DFT results

We ran r2SCAN on tetragonal Ba4Nd2Cu5TaO14(112) (P4/mmm, #123) and found that its surface energy σ is 1.35 J m-2.
When rhombohedral Er3PdCu(0001) (R3, #146) is calculated with r2SCAN, the surface energy σ is 1.13 J m-2.
When cubic Cs2RbYH6(100) (Fm-3m, #225) is calculated with r2SCAN, the surface energy σ is 0.28 J m-2.
We ran PBEsol on trigonal BeHfN2(11-20) (P3m1, #156) and found that its surface energy σ is 1.65 J m-2.
We ran r2SCAN on the (111) surface of NiPd2Te2 (C2) (no spin) and found that its surface energy σ is 0.48 J m-2.
When the (0001) surface of K2W4O13 (P-3) is calculated with r2SCAN, the surface energy σ is 0.56 J m-2.
When trigonal ScGaS3(0001) (P31c, #159) is calculated with r2SCAN+rVV10 (remark: may be polar), the surface energy σ is 0.23 J m-2.
We ran r2SCAN on the (01-18) surface of ScSnO2 (R-3m) and found that its surface energy σ is 0.73 J m-2.
When rhombohedral Ba3La4O9(01-12) (R3, #146) is calculated with r2SCAN (remark: perhaps lowered by a distortion), the surface energy σ is 0.72 J m-2.
When rhombohedral MgPtAl2O6(01-12) (R3, #146) is calculated with r2SCAN (remark: may be polar), the surface energy σ is 1.86 J m-2.
We ran r2SCAN on rhombohedral InAl4(001) (R-3m, #166) and found that its surface energy σ is 0.41 J m-2.
We ran r2SCAN on tetragonal Tl4TiO4(312) (I-4, #82) (remark: perhaps lowered by a distortion) and found that its surface energy σ is 0.25 J m-2.
When rhombohedral scandium tungstate(01-12) (R-3c, #167) is calculated with r2SCAN, the surface energy σ is 0.39 J m-2.
We ran r2SCAN on orthorhombic FeGa(101) (Pnma, #62) and found that its surface energy σ is 1.19 J m-2.
We ran r2SCAN on tetragonal Fe4Pt3Au(112) (I4/mmm, #139) and found that its surface energy σ is 1.94 J m-2.
We ran r2SCAN on orthorhombic LiAl2TaW2N6(010) (Cmcm, #63) and found that its surface energy σ is 2.63 J m-2.